First-principles data

r²SCAN predicts that a Ru-for-Ga substitution in ordered Ga₀.₂₅Al₀.₇₅P [P-43m, No. 215] (atomically ordered alloy) (remark: the spin is unsure) has a μ_Ru in the PAW sphere at defect charge state q = -2 of 1.60 Bohr magnetons.